DFT results

formula  case  theory  remark  result
bare tungsten(110)  reaction Hf(NMe2)4 → C8H23HfN4* + H* (by C-H scission; Hf(NMe2)4 = tetrakis(dimethylamido)hafnium) at a full inhibitor layer of bis(dimethylamino)dimethylsilane (bound by SiMe2(NMe2)2 → SiC4H12N* + C2H6N*; 1.3 per nm²), less one molecule per cell,, 1.48 nm² surface unit cell  rev-vdW-DF2//r²SCAN+rVV10  not checked against measurements  transition-state energy (relative to the separated reactants) -1.61 eV; activation barrier (from the adsorbed state) 0.35 eV; shift of the transition-state energy by the inhibitor (inhibited less uninhibited surface, each at its best site) 1.43 eV; reaction energy (from the separated reactants to the adsorbed products) -2.41 eV
OH-terminated amorphous SiO<sub>2</sub> (4.1 OH nm⁻²)  reaction O-H* + Ru(dmbd)(CO)3 → O-Ru(CO)3(dmbd·H)* (Ru(dmbd)(CO)3 = tricarbonyl(2,3-dimethylbutadiene)ruthenium) at a full inhibitor layer of (dimethylamino)trimethylsilane (bound by SiMe3(NMe2) + H* → SiC3H9* + C2H7N; 2.8 per nm²), less one molecule per cell,, 1.45 nm² surface unit cell  optB88-vdW//r²SCAN+rVV10  not checked against measurements; one patch of a glass that a learned potential made; the slab has a lower form  transition-state energy (relative to the separated reactants) 1.26 eV; activation barrier (from the adsorbed state) 2.12 eV; reaction energy (from the separated reactants to the adsorbed products) 0.05 eV
OH-terminated amorphous HfO<sub>2</sub> (6.7 OH nm⁻²)  reaction O-H* + Mo(C6H6)2 → O-Mo(C6H6)(C6H6·H)*, 1.19 nm² surface unit cell  r²SCAN+rVV10  this method missed its lab check on barriers; a lower path may exist; a structure isn't fully relaxed; one patch of a glass that a learned potential made  transition-state energy (relative to the separated reactants) 0.47 eV
amorphous Al2O3 with 7.2 OH per nm²  reaction O-H* + HfCl4 → O-HfCl3* + HCl at a full inhibitor layer of aniline (bound by aniline + OH* → C6H6N* + H2O; 4.5 per nm²), less one molecule per cell,, 1.11 nm² cell  ωB97M-V//r²SCAN+rVV10  not checked against measurements; a higher saddle may lie on the way; from a constrained structure, not a true saddle; one patch of a glass that a learned potential made; the slab has a lower form  transition-state energy (relative to the separated reactants) -0.80 eV; activation barrier (from the adsorbed state) 1.07 eV; shift of the transition-state energy by the inhibitor (inhibited less uninhibited surface, each at its best site) 1.12 eV
OH-terminated amorphous Ta<sub>2</sub>O<sub>5</sub> (4.7 OH nm⁻²)  reaction [C6H5N]H* + MoO2Cl2 → [C6H5N]MoOCl2(OH)* at a full inhibitor layer of aniline (bound by aniline + OH* → C6H6N* + H2O; 3.9 per nm²), 1.27 nm² surface unit cell  optB88-vdW//r²SCAN+rVV10  not checked against measurements; one patch of a glass that a learned potential made; the slab has a lower form  transition-state energy (relative to the separated reactants) 0.89 eV; activation barrier (from the adsorbed state) 1.49 eV; reaction energy (from the separated reactants to the adsorbed products) 0.27 eV
a-Si:H with C_H = 10 at.% (simulation cell: H<sub>12</sub>Si<sub>108</sub>)  reaction Si-Si + H2 → Si-H + H-Si of one molecule with one Si-Si bond, one bond picked for low E<sub>TS</sub>, r = 2.37 Å, attacked Si coordination: 4 Si, leaving Si coordination: 4 Si at 84°/121°/131° to the bond  PBE0-D3(BJ) on r²SCAN+rVV10 geometries  barely checked against measurements; a learned potential made the glass; other bonds change too; some cells of the glass have a lower form; probably about 0.2 eV too low, to judge by coupled cluster on molecules; the highest of 2 saddles; a higher saddle may lie on the way  transition-state energy (relative to the free gas and the empty glass) 1.08 eV
amorphous TiO2 with 4.1 OH per nm²  reaction Ru(tmm)(CO)3 → Ru(tmm)(CO)2* + CO (Ru(tmm)(CO)3 = tricarbonyl(trimethylenemethane)ruthenium) at a full inhibitor layer of butanethiol (bound by BuSH + OH* → C4H9S* + H2O; 2.7 per nm²), less one molecule per cell,, 1.46 nm² cell  optB88-vdW//r²SCAN+rVV10  not checked against measurements; from a constrained structure, not a true saddle; one patch of a glass that a learned potential made  transition-state energy (relative to the separated reactants) 0.93 eV; activation barrier (from the adsorbed state) 1.72 eV; shift of the transition-state energy by the inhibitor (inhibited less uninhibited surface, each at its best site) 0.21 eV
a-Si<sub>3</sub>N<sub>4</sub> with an areal density of 4.3 per nm² for NH<sub>2</sub> and 4.3 per nm² for NH  reaction [C2H3O2]* + RuCpEt(CO)2 → [C2H3O2]Ru(C5H5)Et(CO)* + CO (RuCpEt(CO)2 = dicarbonyl(cyclopentadienyl)(ethyl)ruthenium) at a full inhibitor layer of acetic acid (bound by AcOH + NH2* → C2H3O2* + NH3; 4.3 per nm²), 1.16 nm² surface unit cell  HSE06-D3(BJ)//r²SCAN+rVV10  not checked against measurements; from a constrained structure, not a true saddle; its edge-sharing tetrahedra may be unusually reactive; one patch of a glass that a learned potential made; the slab has a lower form  transition-state energy (relative to the separated reactants) 1.51 eV; activation barrier (from the adsorbed state) 2.34 eV
Si(111), with one H on each top Si atom  etch step (*Si)SiCl3 + Cl(g) → *Si• + SiCl4(g) (Cl• breaking the last Si-Si back bond), 1.15 nm² cell  HSE06-D3(BJ)//r²SCAN+rVV10  this method missed its lab check on barriers; a barrierless path may exist; a lower path may exist; its electronic state is in doubt; semilocal DFT tends to lower or remove radicals' barriers; the saddle covers only part of the step; the saddle may be that of another motion; without the halogen atom's spin-orbit coupling  transition-state energy (relative to the separated reactants) -0.20 eV
pristine TiN(100)  reaction Ru(C6H6)(chd) → Ru(chd)* + C6H6* (Ru(C6H6)(chd) = (benzene)(1,3-cyclohexadiene)ruthenium) at a full inhibitor layer of butanethiol (bound by BuSH → C4H9S* + ½ H2; 5.6 per nm²), 1.78 nm² surface unit cell  rev-vdW-DF2//r²SCAN+rVV10  not checked against measurements; from a constrained structure, not a true saddle; the inhibitors move aside, over an unknown barrier; the reference layer relaxed to a lower form  transition-state energy (relative to the separated reactants) 6.20 eV; shift of the transition-state energy by the inhibitor (inhibited less uninhibited surface, each at its best site) 6.89 eV
bare Ru(0001)  reaction CoCp(CO)2 → Co(C5H5)(CO)* + CO* (CoCp(CO)2 = dicarbonyl(cyclopentadienyl)cobalt) at a full inhibitor layer of bis(dimethylamino)dimethylsilane (bound by SiMe2(NMe2)2 → SiC6H17N2* + ½ H2; 1.9 per nm²), less one molecule per cell,, 1.57 nm² cell  r²SCAN+rVV10  not checked against measurements; from a constrained structure, not a true saddle  transition-state energy (relative to the separated reactants) -3.36 eV; activation barrier (from the adsorbed state) 0.12 eV
bare molybdenum(110)  reaction AcOH → C2H3O2* + H* (by C-H scission; AcOH = acetic acid), 1.12 nm² surface unit cell  r²SCAN+rVV10  this method missed its lab check on barriers  transition-state energy (relative to the separated reactants) -1.24 eV
BPSG dielectric containing three boron and two phosphorus atoms per 14 silicon atoms (represented by Si<sub>28</sub>B<sub>6</sub>P<sub>4</sub>O<sub>75</sub>)  reaction P-O + HF → P-F + H-O of one molecule with one P-O bond, lowest located in a site search for this bond type  PBE0-D3(BJ) on r²SCAN+rVV10 geometries  barely checked against measurements; the glass is a bond-switching model; probably about 0.2 eV too low, to judge by coupled cluster on molecules; the molecule may have easier ways to react; a higher saddle may lie on the way; the H passes by way of another atom  transition-state energy (relative to the free gas and the empty glass) 0.50 eV
m-ZrO<sub>2</sub>(-111) hydroxylated with 4.5 bridging OH nm⁻²  reaction [C5H7O2]* + Ru(EtCp)2 → EtCp* + [C5H7O2]Ru(EtCp)* (Ru(EtCp)2 = bis(ethylcyclopentadienyl)ruthenium) at a full inhibitor layer of acetylacetone (enol) (bound by Hacac + OH* → C5H7O2* + H2O; 3.0 per nm²), 1.33 nm² surface unit cell  optB88-vdW//r²SCAN+rVV10  not checked against measurements; from a constrained structure, not a true saddle  transition-state energy (relative to the separated reactants) 5.10 eV; activation barrier (from the adsorbed state) 5.98 eV
porous organosilicate glass (SiCOH) with two methyl groups to three Si (modelled as Si27C18O45H54)  reaction Si-CH3 + HCl → Si-Cl + CH4 of one molecule with one Si-CH3 bond, at one 1.84 Å bond picked for a low product, with the attacked Si bonded to 3 O and 1 C, and the leaving C to 3 H and 1 Si at angles of 110°, 111° and 111° to the bond  r²SCAN+rVV10  barely checked against measurements; the glass is a bond-switching model; probably about 0.2 eV too low, to judge by coupled cluster on molecules  transition-state energy (relative to the free gas and the empty glass) 1.61 eV; activation barrier (from the molecule's lowest state beside the bond) 2.02 eV
phosphosilicate glass with one P to eight Si (modelled as Si32P4O74)  reaction P-O + H2 → P-H + H-O of one molecule with one P-O bond, at one 1.59 Å bond picked as typical, with the attacked P bonded to 4 O, and the leaving O to 2 P at an angle of 133° to the bond  r²SCAN on r²SCAN+rVV10 geometries  barely checked against measurements; the glass is a bond-switching model; probably about 0.2 eV too low, to judge by coupled cluster on molecules; the highest of 2 saddles; the H passes by way of another atom; a higher saddle may lie on the way  transition-state energy (relative to the free gas and the empty glass) 2.46 eV; activation barrier (from the molecule's lowest state beside the bond) 2.45 eV